Computed values

Formula, Space group, Functional, Color coordinate L*, Colour parameter a*, Colour coordinate b*, CIELAB chroma C*
intermetallic Pd2Pt6Al, "P4_2/mnm, #136", r2SCAN, 87, 0.00, 5, 5
Ag2Au3Sn, Cmmm, r2SCAN, 89, -4, 7, 8